At the RPBE ΔSCF on r²SCAN+rVV10 geometries level, a surface Ni atom (bonded to 4 Si, and to C of the adsorbate; 0.3 Å above the adsorbate-free surface's top heavy atom; one of 2 alike) beside intact adsorbed dicobalt hexacarbonyl tert-butylacetylene on bare (010) surface of NiSi (space group Pnma, b < a and b < c) (θ = 0.44 nm⁻²) (remark: its lab check passed, but had no case like this; the thin slab distorts; the surface is metastable, as it has a lower form; partly dissociated, with a bond stretched by over 18%; its calibration, in a metal, may not carry over; a bond of the surface opens) shows an E_B(Ni 2p3/2) (E_F = 0, calibrated to one experimental line) of 853.22 eV.